Calculated properties

Formula & Space group & Case & Functional & Result \\
\hline
PtNiGeSi & #6 & +0.75% uniaxial strain along [010] & GGA-PBE & volume 14.3 Å³/atom \\
PbCaF$_4$ & #166 & - & GGA-PBEsol & frequency of the lowest Γ-point optical mode (negative values denote imaginary frequencies) 86.22 cm^-1; ε$_∞$ (isotropic average) 2.895; static refractive index n(0) averaged over directions 1.701; extraordinary minus ordinary refractive index -0.006 \\